First-principles data

Formula	Space group	Functional	Remark	Calculated onset above band gap [eV]	Onset of direct absorption at 10 per μm [eV]	Direct absorption at 589 nm [per μm]	Efficiency of an ideal solar cell 0.5 μm thick by direct absorption [%]
Ca3Ge4	P63/m	r²SCAN shifted to the HSE06 gap	-	0.16	1.08	51	20.9
Sr4Mn3O10	I4/mmm	r²SCAN+U shifted to the HSE06 gap	-	0.43	2.67	0.00	11.6
Na3Rh2PuS6	C2/m	r²SCAN shifted to the HSE06 gap	-	0.12	1.84	20	25.5
Ca3NS	C2/c	r²SCAN shifted to the HSE06 gap	-	0.41	1.13	11	16.0
Ca3PuHf2N6	C2/m	r²SCAN shifted to the HSE06 gap	-	0.04	1.93	14	31.7
La4Cu6MnS10	P-1	r²SCAN shifted to the HSE06 gap	-	0.22	2.97	0.00	7.7
K3Al2P3	P21/m	r²SCAN+rVV10 shifted to the HSE06 gap	-	0.06	2.99	0.00	9.7
K4V2O5Se2	C2/m	r²SCAN shifted to the HSE06 gap	-	0.19	2.69	0.00	12.7
Sr2Pb2HoCu3O8	P21/c	r²SCAN shifted to the HSE06 gap	4f levels left out	0.03	2.97	0.00	12.8
Ca2MnCr2O8·2H2O	P-1	r²SCAN+U shifted to the HSE06 gap	-	0.04	3.01	0.00	10.5
K2AgNpO6	I4/mmm	r²SCAN shifted to the HSE06 gap	Its Ag is formally divalent, but has no moment here. Opposed spins weren't tried, and may lie lower and have a far wider gap, so this state and its values may be false	0.07	2.22	0.59	19.7
MgCo4(P2O7)4	P1	r²SCAN+U shifted to the HSE06 gap	-	0.08	0.59	9.0	13.7
Mg14CoVO16	P4/mmm	r²SCAN+U shifted to the HSE06 gap	-	0.03	5.63	0.00	1.8
KLaMnTe3	Cmcm	r²SCAN+rVV10 shifted to the HSE06 gap	-	0.31	2.76	0.00	10.0
Sr2Zn2As3	C2/m	r²SCAN shifted to the HSE06 gap	-	0.56	1.78	12	15.9
BiInSe2	R3m	r²SCAN+rVV10 shifted to the HSE06 gap	-	0.00	1.47	59	18.4